Simulation summary

compound & symmetry & theory & remark & result \\
\hline
Al$_{3}$MnZr$_{2}$ & R$\bar{3}$m & r2SCAN & - & bulk modulus B$_{0}$ 113 GPa \\
Bi$_{2}$GaHf$_{4}$N$_{2}$ (0001) & P6$_{3}$/mmc & r2SCAN & - & work function 3.68 eV \\
barium trititanate (011) & P2$_{1}$/m & r2SCAN & - & surface energy 0.83 J/m^2 \\
Mg$_{5}$SiY & P4/nmm & r2SCAN & - & bulk modulus B$_{0}$ 52 GPa \\
potassium orthovanadate (10$\bar{1}$0) & P6$_{3}$ & r2SCAN & - & ionization potential 4.30 eV \\
Ti3B8O6N8 & P-3 & r2SCAN & - & ΔE$_{f}$ -2.02 eV/atom \\
Co$_{34}$Ga$_{33}$Lu$_{3}$ & P4/m & r2SCAN & the magnetic order is undecided & magnetic moment 0.00 Bohr magnetons per atom \\
CuHg2Be2GaTe6 & P2221 & r2SCAN+rVV10 & - & mean atomic volume 27.4 Å³ per atom \\
Al$_{3}$LuS$_{6}$ & R3m & HSE06+D3 & - & computed minimum direct energy gap 3.22 eV; computed band gap with SOC 2.42 eV; volumetric mass density 3.70 g/cm³; energy relative to competing phases 92 meV per atom \\
Cu$_{3}$Ga$_{9}$O$_{16}$ & P$\bar{1}$ & r2SCAN+U+rVV10 & - & magnetic moment 0.00 Bohr magnetons per atom \\
CsGdOs$_{4}$Si$_{4}$ & P4/mmm & r2SCAN & - & mean surface energy of the equilibrium morphology 0.76 J/m^2; area fraction of the dominant facet family in the Wulff shape 68 %; flatness of the equilibrium crystal shape 4.63; elongation of the equilibrium morphology 1; sphericity of the Wulff shape 0.65; formation energy of a 5 nm nanoparticle -0.213 eV/atom \\
As$_{2}$C$_{6}$Sn$_{2}$Ta$_{2}$Ti$_{7}$ & P2/m & r2SCAN & - & elastic shear modulus 112 GPa; modulus of elasticity in tension 277 GPa \\
Br$_{2}$Se$_{4}$Ti$_{3}$ & C2/m & PBEsol & - & elastic shear modulus 20 GPa; modulus of elasticity in tension 48 GPa \\
TlGd4Al3Ta2O16 & Pc & r2SCAN+rVV10 & - & area fraction of the dominant facet family in the Wulff shape 69 % \\
NbO$_{8}$Sb$_{3}$ & P$\bar{1}$ & r2SCAN & - & mean atomic volume 13.4 Å³ per atom \\
magnesium oxide & - & r2SCAN+rVV10, without spin-orbit coupling, averaged at 300 K, over all directions & - & direction-averaged hole mass 2.22 m₀ \\